Computed values

| formula | space group | case | functional | result |
|---|---|---|---|---|
| rhombohedral Mn2FeMoO6 | R3 | nitrogen replacing oxygen (N(O)) (site 1 of 2), 1 in 24 | PBEsol | electronic density of states near the Fermi level (within about 0.4 eV) 0.581 states/eV per atom; DOS spin polarization near E_F -38.38 %; total magnetic moment per cell 36.11 Bohr magnetons; max. atomic spin moment m_s 3.540 Bohr magnetons |
| orthorhombic Ca8BiSbTe4Br2 | C222 | - | HSE06 | onset energy of strong light absorption (abs. coeff. 10/μm) 2.633 eV; reflectivity R(λ = 589 nm) 23.23 %; n at 589 nm 2.855; absorption index k at 589 nm 0.122; n at 193 nm 1.842; absorption index k at 193 nm 1.817 |
| BaIrPdO6 | P312 | neutral H interstitial, 27-atom cell | r²SCAN | largest host-atom relaxation distance 0.358 Å |
| cubic SnF3 | Fm-3m | - | HSEsol | computed band gap 4.29 eV |